Calculated properties

compound  symmetry  measured  functional  remark  formation enthalpy [eV/atom]
Sc4N2O3  C2/m  -  DFT-HSE06  -  -2.82
Ag4AlGa  P321  -  WC  doubtful: it includes the strain energy of another functional's geometry  -0.10
chalcopyrite AgGaS2  I-42d  formation enthalpy = -302.8 kJ/mol (298 K, EMF)  DFT (LDA)  doubtful: it includes the strain energy of another functional's geometry  -0.56
SrMgCu2Zn2  P-3m1  -  DFT-PBEsol  -  -0.15
Zn2CdHgSe4  I-42m  -  PBEsol+D3  doubtful: it includes the strain energy of another functional's geometry  -0.44
Pt2CoPdNi12  Fmm2  -  PET-OMat-S (machine-learned potential)  -  -0.01
GaNbO4  Pnc2  -  DFT-PBEsol  -  -2.39
stannite Cu2CdGeS4  -  -  SG4  doubtful: it includes the strain energy of another functional's geometry  -0.38
Mg2Pb2TeSSe2  P-1  -  DFT-PBEsol  -  -0.78
HgZn3Te4  Cm  -  DFT-HSE06  -  -0.52
Sr6TiO8  Fm-3m  -  DFT-HSE06  -  -2.92
SrCuBi  P-6m2  -  DFT-r2SCAN  -  -0.60
Zr3SnN  Cmcm  -  r2SCAN+rVV10  -  -1.20
Cd2GaNO2  Cmc21  -  DFT-r2SCAN  -  -1.03
K3Ba6Bi2SbO3  C2/m  -  optPBE-vdW  doubtful: it includes the strain energy of another functional's geometry  -1.62
stannite Cu2HgGeS4  I-42m  -  WC  -  -0.35
Mn2Se3  R-3  -  mBEEF  doubtful: it includes the strain energy of another functional's geometry  -0.48
Rb4K2AsP  C2/m  -  DFT-HSE06  -  -0.26
MgHfBi  I4/mmm  -  optB88-vdW  doubtful: it includes the strain energy of another functional's geometry  -0.18
CsNa2TaSeS3  Cm  -  WC  doubtful: it includes the strain energy of another functional's geometry  -1.15
InSn  P-6m2  -  DFT-PBEsol  -  0.01
WMo9  P4/mmm  -  r2SCAN+SOC  doubtful: it includes the strain energy of another functional's geometry  0.00
TiGeO4  I41/a  -  MACE-MPA-0 (machine-learned potential)  -  -2.37
Pt6Pd2Cu  P-6m2  -  SevenNet-0 (machine-learned potential)  -  -0.03
CaIn2As2O7  R32  -  DFT-r2SCAN  -  -1.75
BaSr3In2Ga2O10  P1  -  rMS-RPBEl  doubtful: it includes the strain energy of another functional's geometry  -2.09
HfTi2Ru4Al  Pmmm  -  DFT-r2SCAN  -  -0.83
Pb4Sn2S2Te3Se  Cm  -  DFT-r2SCAN  doubtful: it includes the strain energy of another functional's geometry  -0.47
Pb2SSe  Fmmm  -  DFT-r2SCAN  -  -0.67
ScFe3  R-3m  -  MACE-MPA-0 (machine-learned potential)  -  -0.17
Cs5AgBr4  I4/mmm  -  PBEsol+D3  doubtful: it includes the strain energy of another functional's geometry  -1.71
Ti2VSi2  P4/mbm  -  PET-MAD-S 1.6 (machine-learned potential)  -  -0.76